{"formula": "(100) tetragonal Sc5SiTe4 surface", "sg": "I4/m, no. 87", "case": "13.6 Å thick", "xc": "r²SCAN+D3(BJ)-ATM", "work function [eV]": 3.21}
{"formula": "monoclinic La3YRu4Pb4Si4", "sg": "Cm, no. 8", "xc": "hybrid DFT (HSE06)", "formation energy [eV per atom]": -0.78}